DFT results

[r2SCAN with HSE06 band edges] ScB12 on diamond(001) (remark: this method failed its lab check): electron injection barrier = 4.66 eV, hole injection barrier = 0.63 eV
[r2SCAN with hybrid band edges] amorphous Lu0.6Ta0.4O1.9 on monolayer WSe2 (remark: a learned potential made the glass; this method failed its lab check): conduction band discontinuity ΔEc (positive if higher in the insulator) = 1.62 eV, valence band discontinuity ΔEv (positive if higher in the semiconductor) = 2.561 eV
[r2SCAN+rVV10 with HSE06 band edges] KO (111) (Cmce) contacted by NbAs2 (001) (C2/m) (remark: this method failed a lab check: a barrier's change between two metals on one substrate): electron injection barrier = 2.58 eV, hole injection barrier = 1.66 eV
[r2SCAN with HSE06 band edges] GaP (001) with a TiAl overlayer (remark: this method failed a lab check: a barrier's change between two contacts on one III–V crystal; this method failed a lab check: a barrier's change between two nitrides or other such compounds on Si or Ge): electron injection barrier = 0.98 eV, hole injection barrier = 1.25 eV